When a monolayer of GaS atop a polar Ga₂Te₃ monolayer isostructural with α-In₂Se₃ (2×2/√3×√3 stacking, 30° rotation, mismatch taken up by the polar layer, its sixfold-coordinated side facing GaS and its dipole pointing away) is calculated with rev-vdW-DF2 (remark: not checked against measurements), the CBO (GaS CBM minus polar-layer CBM) is 1.165 eV and the conduction band minimum of GaS relative to the vacuum level below the polar layer is -3.281 eV.